We ran r2SCAN + SOC on electrons in the conduction band of delafossite copper tantalum nitride (remark: The undoped crystal's own electrons and holes change the coefficient by 10 μV/K or more up to 10¹⁸ per cm³ at 600 K and up to 10¹⁹ at 900 K, and the second set's often at heavier doping and lower temperature too. Those values hang on the gap, and on giving electrons and holes the same relaxation time. r2SCAN usually makes a gap too narrow. HSE06 gives these bands a gap of 1.45 eV) and found that its Seebeck coefficient at 300 K (doping 1e+18 per cm³) is -570 μV/K, its Seebeck coefficient at 300 K (doping 1e+19 per cm³) is -375 μV/K, its Seebeck coefficient at 300 K (doping 1e+20 per cm³) is -196 μV/K and its Seebeck coefficient at 300 K (doping 1e+21 per cm³) is -55 μV/K. When Nd3MnGaS7 [P63] is calculated with r2SCAN, the mean phonon frequency (Nd) is 105 cm-1, the mean phonon frequency (Mn) is 144 cm-1, the mean phonon frequency (Ga) is 187 cm-1 and the mean phonon frequency (S) is 235 cm-1. We ran r2SCAN+U on Ca3Co2O6 [C2/c] and found that its energy of formation is -2.36 eV per atom. We ran r2SCAN + SOC on free holes in magnesium tungstate [No. 13] and found that its highest power factor over relaxation time (300 K) is 11 ×10¹⁰ W/(m K² s), its highest power factor over relaxation time (600 K) is 27 ×10¹⁰ W/(m K² s) and its highest power factor over relaxation time (900 K) is 38 ×10¹⁰ W/(m K² s). When Li4TeO5 [No. 2] is calculated with r2SCAN, the nearest neighbours (Te–O) is 1.88 Å and the nearest neighbours (Li–O) is 2.02 Å. We ran r2SCAN on aluminum monoxycarbide [No. 115] and found that its vibrational free energy (50 K) is 88 meV/atom, its vibrational free energy (100 K) is 88 meV/atom, its vibrational free energy (200 K) is 84 meV/atom, its vibrational free energy (298 K) is 74 meV/atom, its vibrational free energy (600 K) is 12 meV/atom and its vibrational free energy (1000 K) is -122 meV/atom. We ran r2SCAN + SOC on BaP3 [No. 12] (remark: The undoped crystal's own electrons and holes change the coefficient by 10 μV/K or more up to 10¹⁸ per cm³ at 600 K and up to 10¹⁹ at 900 K, and the second set's often at heavier doping and lower temperature too. Those values, of which some even have their sign reversed, hang on the gap, and on giving electrons and holes the same relaxation time. r2SCAN usually makes a gap too narrow. HSE06 gives these bands a gap of 1.16 eV) and found that its undoped Seebeck coefficient with scattering by density of states (600 K) is -656 μV/K and its undoped Seebeck coefficient with scattering by density of states (900 K) is -466 μV/K. When CaRhIn [No. 62] is calculated with r2SCAN (remark: without LO-TO splitting), the top optical phonon is 199 cm⁻¹. We ran HSE06 + SOC on electrons in the conduction band of AgGeSiP3 [No. 8] and found that its highest power factor over relaxation time (300 K) is 14 ×10¹⁰ W/(m K² s), its highest power factor over relaxation time (600 K) is 50 ×10¹⁰ W/(m K² s) and its highest power factor over relaxation time (900 K) is 96 ×10¹⁰ W/(m K² s). When Ca3LaTi4O12 [Pm] is calculated with r2SCAN+U, the energy of formation is -3.49 eV per atom. We ran r2SCAN+rVV10 on CsGdCdSe3 [No. 63] and found that its vibrational free energy (50 K) is 19 meV/atom, its vibrational free energy (100 K) is 11 meV/atom, its vibrational free energy (200 K) is -18 meV/atom, its vibrational free energy (298 K) is -58 meV/atom, its vibrational free energy (600 K) is -228 meV/atom and its vibrational free energy (1000 K) is -512 meV/atom. When free holes in PbBi6O4(PO4)4 [No. 2] is calculated with r2SCAN + SOC, the Seebeck coefficient at 300 K (doping 1e+18 per cm³) is 666 μV/K, the Seebeck coefficient at 300 K (doping 1e+19 per cm³) is 468 μV/K, the Seebeck coefficient at 300 K (doping 1e+20 per cm³) is 273 μV/K and the Seebeck coefficient at 300 K (doping 1e+21 per cm³) is 99 μV/K. We ran r2SCAN on BaLa2F8 [No. 12] and found that its highest polar longitudinal frequency is 462 cm-1. We ran r2SCAN + SOC on free holes in CaScO(AsO4) [No. 15] and found that its highest power factor over relaxation time (300 K) is 31 ×10¹⁰ W/(m K² s), its highest power factor over relaxation time (600 K) is 42 ×10¹⁰ W/(m K² s) and its highest power factor over relaxation time (900 K) is 47 ×10¹⁰ W/(m K² s). We ran r2SCAN + SOC on electrons in the conduction band of Ba3SnO5 [No. 140] and found that its Seebeck coefficient at 600 K (doping 1e+18 per cm³) is -488 μV/K, its Seebeck coefficient at 600 K (doping 1e+19 per cm³) is -293 μV/K and its Seebeck coefficient at 600 K (doping 1e+20 per cm³) is -122 μV/K. We ran r2SCAN on AuSiF6 [No. 2] (remark: without LO-TO splitting) and found that its top optical phonon is 854 cm⁻¹. When BaMn(PO4)2 [C2/m] (at 300 K) is calculated with r2SCAN+U, the lattice thermal conductivity (a) is 3.0 W/(m K), the lattice thermal conductivity (b) is 4.7 W/(m K) and the lattice thermal conductivity (c) is 2.2 W/(m K). When cubic Laves phase ZrMo2 is calculated with r2SCAN, the electron phonon coupling lambda is 0.29, the three lowest branches share of lambda is 24 %, the superconducting temperature is 0.00 K, the superconducting temperature anisotropic is 0.00 K, the Sommerfeld coefficient with phonon enhancement is 4.6 mJ/(K² mol of formula units) and the states of both spins at Fermi level is 0.50 per eV per atom. When ZrMo2 (Fd-3m) is measured, the superconducting temperature is 0.125 K (C-15). When LaAs2P3 [P21/m] is calculated with HSE06 + SOC, the undoped conductivity over relaxation time (300 K) is 0.31 ×10¹⁸ per Ω m s, the undoped conductivity over relaxation time (600 K) is 2.1 ×10¹⁸ per Ω m s and the undoped conductivity over relaxation time (900 K) is 5.0 ×10¹⁸ per Ω m s. When vanadium(III) oxybromide [No. 59] (at 600 K) is calculated with r2SCAN+U+rVV10, the cubic forces at classical thermal displacements percent of harmonic is 23, the four phonon percent of heat carrying phonons scattering is 26 and the tunnelling percent of conductivity is 4. When Li2CdI4 [No. 82] is calculated with r2SCAN+rVV10, the rms displacement along one axis at 0 K (Li) is 0.102 Å, the rms displacement along one axis at 0 K (Cd) is 0.052 Å and the rms displacement along one axis at 0 K (I) is 0.053 Å. We ran r2SCAN on ν-samarium borate and found that its vibrational free energy (50 K) is 93 meV/atom, its vibrational free energy (100 K) is 91 meV/atom, its vibrational free energy (200 K) is 83 meV/atom, its vibrational free energy (298 K) is 68 meV/atom, its vibrational free energy (600 K) is -9 meV/atom and its vibrational free energy (1000 K) is -162 meV/atom. We ran r2SCAN on Th2N2Se [No. 164] and found that its vibrational free energy (50 K) is 46 meV/atom, its vibrational free energy (100 K) is 43 meV/atom, its vibrational free energy (200 K) is 27 meV/atom, its vibrational free energy (298 K) is 3 meV/atom, its vibrational free energy (600 K) is -113 meV/atom and its vibrational free energy (1000 K) is -324 meV/atom. We ran r2SCAN on BaSb2Xe5F22 [No. 69] and found that its highest polar longitudinal frequency is 674 cm-1. When Ba3Al2N4 [No. 15] (at 300 K) is calculated with r2SCAN, the lattice thermal conductivity within one 100 nm grain (a) is 1.4 W/(m K), the lattice thermal conductivity within one 100 nm grain (b) is 2.0 W/(m K) and the lattice thermal conductivity within one 100 nm grain (c) is 2.1 W/(m K). We ran r2SCAN on Ba3Hf2O5S2 [No. 139] (at 300 K) and found that its frequency below which heat is carried (50%) is 64 cm-1 and its frequency below which heat is carried (90%) is 250 cm-1. When BaPb2(CO3)2F2 [No. 166] is calculated with r2SCAN+rVV10, the energy above hull is 0.0 meV/atom, the cohesive energy is 5.47 eV/atom, the density is 6.65 g/cm³ and the formation energy with spin-orbit coupling is -2.129 eV/atom. When holes in KC3O5N4H [P-1] is calculated with HSE06 + SOC (remark: The holes are so heavy that they may hop rather than move in bands, which the calculation assumes), the Seebeck coefficient at 900 K (doping 1e+18 per cm³) is 828 μV/K, the Seebeck coefficient at 900 K (doping 1e+19 per cm³) is 630 μV/K, the Seebeck coefficient at 900 K (doping 1e+20 per cm³) is 431 μV/K and the Seebeck coefficient at 900 K (doping 1e+21 per cm³) is 229 μV/K. When AgCuSb2Se4 [No. 5] (at 300 K) is calculated with r2SCAN+rVV10, the frequency below which heat is carried (50%) is 24 cm-1 and the frequency below which heat is carried (90%) is 83 cm-1. We ran r2SCAN on AgGeF5 [No. 15] and found that its rms displacement at 298 K (F, a) is 0.156 Å, its rms displacement at 298 K (F, b) is 0.149 Å and its rms displacement at 298 K (F, c) is 0.157 Å. When free holes in ilmenite-type magnesium metastannate [No. 148] is calculated with r2SCAN + SOC, the highest power factor over relaxation time (300 K) is 29 ×10¹⁰ W/(m K² s), the highest power factor over relaxation time (600 K) is 41 ×10¹⁰ W/(m K² s) and the highest power factor over relaxation time (900 K) is 42 ×10¹⁰ W/(m K² s). We ran r2SCAN+rVV10 on Ca8Bi3Sb3 [No. 5] (at 600 K) (remark: metallic, and in good metals electrons carry most of the heat; the lattice part leaves out scattering by electrons, so may be too high) and found that its lattice thermal conductivity is 0.57 W/(m K), its isotopically pure lattice thermal conductivity is 0.57 W/(m K), its lattice thermal conductivity in 100 nm grains is 0.51 W/(m K), its lattice thermal diffusivity is 0.42 mm²/s, its isochoric heat capacity is 1.34 MJ/(m³ K) and its heat capacity weighted anharmonic linewidth percent of frequency is 6.0.